- monoclinic As3 Ga2 In1 in C2, (100)-oriented surface, film thickness 18.4 Å: SG4 EA 4.12 eV
- Mo2SSeTe2, sheet: HSE (remark: doubtful) EA 3.84 eV
- trigonal Al2 Ge2 O8 Sr1 in P-3, (10-11)-oriented surface, film thickness 11.9 Å: DFT-LDA EA 4.14 eV
- tetragonal Ag2 As2 Si1 in I-42d, (110)-oriented surface, film thickness 14.4 Å: vdW-DF3-opt2 EA 4.24 eV
- orthorhombic S4 Sn1 Ti1 in Imma, (110)-oriented surface, film thickness 7.5 Å: r²SCAN EA 5.51 eV
- Pt3 S2 Se6 V1, two-dimensional (2D) nanosheet: GGA-PBEsol EA 4.94 eV
- orthorhombic Ba1 Mg1 O5 Y2 in Immm, (100)-oriented surface, film thickness 5.6 Å: TPSS EA 1.60 eV
- Bi2SSeI2, Cl substituting for I (site 2 of 2) in a sheet, 1 in 12: HSE (remark: doubtful) EA 4.40 eV
- trigonal Bi1 Cs1 Na2 in P-3m1, (10-11)-oriented surface, film thickness 8.9 Å: HSE EA 2.37 eV
- trigonal Mg1 Pb1 Se3 Sn1 in P3m1, (11-20)-oriented surface, film thickness 4.1 Å: DFT-LDA EA 3.62 eV
- orthorhombic S2 Se2 Sn1 Ti1 in Imm2, (110)-oriented surface, film thickness 15.3 Å: optB88-vdW EA 5.63 eV
- monoclinic Cl2 Hg1 O2 Pb2 in C2/m, (010)-oriented surface, film thickness 5.8 Å: r²SCAN EA 3.14 eV
- CdGeTeO6 in P312, (11-20) surface, 7.6 Å film: HISS EA 5.81 eV
- monoclinic Al4 As2 Ga1 Sb3 in Cm, (010)-oriented surface, film thickness 8.4 Å: r²SCAN EA 4.04 eV
- tetragonal Bi1 Br1 Sr4 Te2 in I4/mmm, (100)-oriented surface, film thickness 16.4 Å: HISS+SOC EA 2.22 eV
- Pb2SnSTe2 in P3m1, (11-20) surface, 6.6 Å film: HISS EA 3.90 eV
- monoclinic Al1 Ga1 S2 Se1 in Cm, (010)-oriented surface, film thickness 7.5 Å: WC EA 3.68 eV
- monoclinic Ag1 S2 Y1 in C2, (100)-oriented surface, film thickness 10.0 Å: DFT-LDA EA 4.33 eV
- monoclinic Cd1 Cl4 K2 in C2/m, (100)-oriented surface, film thickness 5.7 Å: HSE EA 1.73 eV
- SnS2 in R-3m, sheet, 1 layer: rVV10 EA 5.49 eV [experimental value: SnS2 (P-3m1): electron affinity = 4.16 eV (single crystal, 300 K, slight surface contamination, possible band bending, XPS and IPES)]
- S4 Te1 Zr1, neutral Te(Zr) in a sheet, calculated in a cell of 36 atoms: HSE EA 4.68 eV
- monoclinic Cd1 Te4 Zn3 in Cm, (010)-oriented surface, film thickness 4.4 Å: HISS+SOC EA 2.80 eV
- hexagonal Ba1 Bi1 Li1 in P6_3/mmc, (11-20)-oriented surface, film thickness 5.0 Å: revTPSS EA 2.08 eV
- monoclinic Br6 Ca1 Sn2 in C2/m, two-dimensional (2D) nanosheet, 3-layer slab: rVV10 EA 4.24 eV
- monoclinic Br3 In1 in C2/m, two-dimensional (2D) nanosheet, 2-layer slab: PBEsol+D3 EA 4.43 eV
- orthorhombic Li1 O1 Rb1 in Pnma, (100)-oriented surface, film thickness 9.7 Å: GGA-PBEsol EA 1.28 eV
- hexagonal Br2 Cd1 in P6_3mc, two-dimensional (2D) nanosheet, 2-layer slab: r2SCAN+D3(BJ) EA 3.83 eV
- AlB2N3 in P63/mcm, sheet, 5 layers: HSE EA 1.55 eV
- I3 Y1, neutral V(I) (2-fold site) in a sheet, calculated in a cell of 32 atoms: r²SCAN EA 3.68 eV
- orthorhombic Ge1 Sb1 Te1 in Pnna, two-dimensional (2D) nanosheet, 1-layer: r²SCAN EA 3.73 eV
- orthorhombic Ba1 Hf1 Se3 in Cmcm, (110)-oriented surface, film thickness 10.0 Å: optB88-vdW EA 3.66 eV
- tetragonal Al1 Li1 Se2 in I-42d, (110)-oriented surface, film thickness 6.2 Å: LAK EA 3.20 eV